{"compound": "reconstruction of the clean β-phase Si3N4 (0001) face, with 4.0 N removed per nm² and 3 F put in place of each", "system": "reaction N(surface) + 3/2 F2(g) → 3 F(surface) + 1/2 N2(g), 1.50 nm² slab cell", "method": "HSE06//r²SCAN+rVV10", "remark": "not checked against measurements; a rebuilt layer, which a real surface needn't reach; its edge-sharing tetrahedra may be unusually reactive", "average reaction energy from zero to this coverage [eV]": -13.86}